Q: What does r2SCAN meta-GGA give for tetragonal MoNi₆Pd (space group P4/mmm, #123)?
A: The bulk modulus B_0 is 223 GPa.

Task: estimate the r2SCAN+rVV10 result for Sr2GeSb2 (space group P21/c).
Answer: bulk modulus B_0 36 GPa